Computed values

crystal; symmetry; system; theory; remark; surface energy σ [J m-2]
rhombohedral Sr2Ca(PO4)2; R-3m; (10-11) face; r²SCAN; -; 0.74
InF3; Cmcm; (110) surface, another cut; r²SCAN; -; 0.43
monoclinic K2ZrTe3; P21/c; (12-1) face; r²SCAN+rVV10; -; 0.35
Cu3GaS4; I-42m; (102) surface; r²SCAN; -; 0.57
trigonal Ca5Ta4O15; P-3c1; (10-16) face; r²SCAN; -; 1.06
MgCuZn; Imma; (101) surface; r²SCAN; -; 1.37
triclinic Cs8AgCu16V7Se32; P1; (100) face; r²SCAN+rVV10; -; 0.42
orthorhombic AgZnInSe3; C2221; (110) face; r²SCAN+rVV10; -; 0.53
FeBi2; I4/mcm; (100) surface; r²SCAN; -; 0.11
cubic elpasolite Cs2NaYF6; -; (111) face; r²SCAN; -; 0.41
hexagonal TaNi6Al; P63/mmc; (10-10) face, NSP calculation; r²SCAN; -; 2.60
triclinic Hg7Zn8SnS16; P1; (1-12) face; r²SCAN; may be polar; 0.40
rhombohedral Pb3(AsO4)2; R-3m; (0001) face; r²SCAN; -; 0.31
TiNbMo; Fmm2; (010) surface; r²SCAN+rVV10; -; 2.60
monoclinic La3YSc4O12; Pm; (12-1) face; r²SCAN; -; 1.26
β-SbBr3; -; (121) face; r²SCAN+rVV10; -; 0.17
Os3Ge7; Im-3m; (211) surface; r²SCAN; -; 1.25
orthorhombic Zn2SiO5; Imm2; (110) face; r²SCAN; -; 1.06
gamma-CuMoO4; -; (01-1) face; r²SCAN; -; 0.20
monoclinic CaGa2O4; -; (11-1) face; r²SCAN; -; 1.22
rhombohedral Sm2(CN2)3; R-3c; (11-20) face; r²SCAN; -; 0.64
NbAu; P4/nmm; (110) surface; r²SCAN; -; 1.66
orthorhombic BaCaBi3; Pnna; (301) face; r²SCAN+rVV10; -; 0.58
orthorhombic Y2Pd4Zn3; Cmce; (110) face; r²SCAN; -; 1.36
scheelite-type SrWO4; -; (001) face; r²SCAN; -; 0.54
tetragonal Pr4Cu3Bi8; P-42m; (101) face; r²SCAN; -; 0.73
orthorhombic ThNi5Si3; Pnma; (102) face, NSP calculation; r²SCAN; -; 1.99
tetragonal CaTa2Ir2; I4/mmm; (001) face; r²SCAN; -; 1.49
rhombohedral Mo3Se4; R-3; (10-11) face; r²SCAN+rVV10; -; 0.48
cubic ordered Mg0.25Zn0.75S; P-43m; (331) face; r²SCAN+rVV10; may be polar; 0.90
CuAl5S8 thiospinel; -; (210) face; r²SCAN; -; 0.65
Mg2HgZnS4; I-42m; (110) surface; r²SCAN; -; 0.53